DFT results

* C₁₄H₁₂CdN₈S₂ (space group P-1, #2): r2SCAN+rVV10 highest phonon frequency 3194 cm-1, mean phonon frequency 1007 cm-1, Debye temperature of the mean phonon frequency 1931 K, widest phonon gap 858 cm-1, zero point energy 187.2 meV/atom, isochoric specific heat at 298 K 0.852 J/(g K)
* CaS3O10 (space group P21/c): r2SCAN meta-GGA highest phonon frequency 1429 cm-1, highest longitudinal phonon frequency at gamma 1429 cm-1, mean phonon frequency 524 cm-1, Debye temperature of the mean phonon frequency 1006 K, widest phonon gap 211 cm-1, zero point energy 97.5 meV/atom
* BaSrTeSe (space group R3m, #160): r2SCAN+rVV10 highest phonon frequency 175 cm-1, highest longitudinal phonon frequency at gamma 175 cm-1, mean phonon frequency 98 cm-1, Debye temperature of the mean phonon frequency 189 K, widest phonon gap 0 cm-1, zero point energy 18.3 meV/atom
* ZnTiN2 (space group P3m1): r2SCAN meta-GGA highest phonon frequency 744 cm-1, highest longitudinal phonon frequency at gamma 742 cm-1
* Ba2CaSeO6 (space group Fm-3m): r2SCAN meta-GGA highest phonon frequency 712 cm-1, mean phonon frequency 327 cm-1, Debye temperature of the mean phonon frequency 627 K, widest phonon gap 99 cm-1, zero point energy 60.8 meV/atom, isochoric specific heat at 298 K 0.403 J/(g K)
* Ba₃Fe₂WO₉ (space group P6₃mc, #186): r2SCAN+U highest phonon frequency 805 cm-1, mean phonon frequency 303 cm-1, Debye temperature of the mean phonon frequency 581 K, widest phonon gap 67 cm-1, zero point energy 56.3 meV/atom, isochoric specific heat at 298 K 0.357 J/(g K)
* YAsP₄ (space group P2₁/m, #11): r2SCAN meta-GGA highest phonon frequency 495 cm-1, mean phonon frequency 254 cm-1, Debye temperature of the mean phonon frequency 488 K, widest phonon gap 55 cm-1, zero point energy 47.3 meV/atom, isochoric specific heat at 298 K 0.449 J/(g K)
* BaLa₂FeN₄ (space group Cmcm, #63): r2SCAN meta-GGA (remark: has imaginary modes; may be too low, without LO-TO splitting) highest phonon frequency 657 cm-1
* SrCo₄O₈ (space group C2/m, #12): r2SCAN+U highest phonon frequency 681 cm-1, highest longitudinal phonon frequency at gamma 677 cm-1, mean phonon frequency 429 cm-1, Debye temperature of the mean phonon frequency 823 K, widest phonon gap 0 cm-1, zero point energy 79.8 meV/atom
* Ba2TaO4 (space group I4/mmm): r2SCAN meta-GGA (remark: may be too low, without LO-TO splitting) highest phonon frequency 667 cm-1
* CaAgAs (space group Pnma): r2SCAN meta-GGA (remark: may be too low, without LO-TO splitting) highest phonon frequency 237 cm-1
* CrP₂S₆ (space group R3, #146): r2SCAN+rVV10 highest phonon frequency 560 cm-1, mean phonon frequency 264 cm-1, Debye temperature of the mean phonon frequency 507 K, widest phonon gap 57 cm-1, zero point energy 49.2 meV/atom, isochoric specific heat at 298 K 0.625 J/(g K)